First-principles data

[r2SCAN] CuNi2Co in R-3m: unit-cell parameter a = 2.470 angstrom, lattice parameter c = 24.49 angstrom, mass density = 9.238 g cm⁻³, average nearest-neighbor distance = 2.462 angstrom, shortest interatomic distance = 2.459 angstrom